DFT results

At the GGA-PBEsol level, a (100)-oriented surface of Ti4Fe (I4/m) (7.1 Å slab) shows a surface energy γ of 2.4 J m⁻².

According to GGA-PBEsol, the (001) surface of Gd2CoAl4Ge2 (I4/mmm) (9.7 Å film) has a surface energy γ of 1.0 J m⁻².

At the GGA-PBEsol level, the (001) surface of MnP-type NiSi (Pnma) (13.8 Å film) shows a surface energy γ of 2.1 J m⁻².

At the HISS level, a (100)-oriented surface of YCuAs2 (I4/mmm) (9.6 Å slab) (remark: doubtful: it includes the strain energy of another functional's geometry) shows a surface energy γ of 1.4 J m⁻².

According to r2SCAN+SOC, a (010)-oriented surface of Ge3Se4 (C2/m) (7.4 Å slab) (remark: doubtful: it includes the strain energy of another functional's geometry) has a surface energy γ of 0.2 J m⁻².

According to r²SCAN, a (010)-oriented surface of bowieite (Rh2S3) (6.0 Å slab) has a surface energy γ of 1.2 J m⁻².

According to DFT-LDA, a (100)-oriented surface of Fe2NiAs (I4/mmm) (3.5 Å slab) (remark: doubtful: it includes the strain energy of another functional's geometry) has a surface energy γ of 2.0 J m⁻².

At the r²SCAN level, a (11-20)-oriented surface of ordered In0.25Ga0.75P0.75Sb0.25 (P3m1) (6.0 Å slab) shows a surface energy γ of 0.6 J m⁻².

At the HISS level, a (110)-oriented surface of Hf5Co4Zn (P4/mmm) (6.7 Å slab) (remark: doubtful: it includes the strain energy of another functional's geometry) shows a surface energy γ of 2.3 J m⁻².

According to GGA-PBEsol, a (001)-oriented surface of Sr3MgIn (Cmcm) (5.8 Å slab) has a surface energy γ of 0.5 J m⁻².

According to HSE, a (001)-oriented surface of CoGe (Pnma) (9.1 Å slab) (remark: doubtful: it includes the strain energy of another functional's geometry) has a surface energy γ of 2.0 J m⁻².

At the r2SCAN+D3(BJ) level, the (100) surface of GaAl2N3 (I-4m2) (4.7 Å film) shows a surface energy γ of 2.7 J m⁻².

According to LDA+U, the (001) surface of TiSiO4 (P21/c) (9.5 Å film) (remark: doubtful: it includes the strain energy of another functional's geometry) has a surface energy γ of 1.7 J m⁻².

At the HISS level, a (11-20)-oriented surface of ordered ScTe0.5S0.5 (P63/mmc) (7.6 Å slab) (remark: doubtful: it includes the strain energy of another functional's geometry) shows a surface energy γ of 0.9 J m⁻².

According to GGA-PBEsol, the (100) surface of Ti2PtSi2 (P4/mbm) (6.2 Å film) has a surface energy γ of 2.3 J m⁻².

At the SOGGA level, a (100)-oriented surface of Ba3Pt7Ga2 (C2/m) (9.2 Å slab) (remark: doubtful: it includes the strain energy of another functional's geometry) shows a surface energy γ of 1.2 J m⁻².